Computed values

PET-OMat-S (machine-learned potential) gives a V_In^{0} center in Au6In2Sn [C2/m, No. 12] (pure-element reservoirs, 27-atom supercell) a defect formation enthalpy ΔH_f of 0.93 eV.
SevenNet-l3i5 (machine-learned potential) predicts that an As_P^{0} center in In4PAsSb2 [P-4m2, No. 115] (pure-element reservoirs, 32-atom supercell) has a defect formation enthalpy ΔH_f of -0.11 eV.
r²SCAN gives a V_Sn^{0} center (site 2 of 4) in Sn4S3Se2Te3 [P3m1, No. 156] (pure-element reservoirs, 36-atom supercell) (remark: doubtful: it includes the strain energy of another functional's geometry) a defect formation enthalpy ΔH_f of 0.30 eV.
PBEsol+D3(BJ) gives a neutral O vacancy (next to 3 In and 1 Zn) in CdZnIn4O8 [C2/m] (28-atom cell, from the pure elements) (remark: doubtful: it includes the strain energy of another functional's geometry) a defect formation enthalpy ΔH_f of 3.77 eV.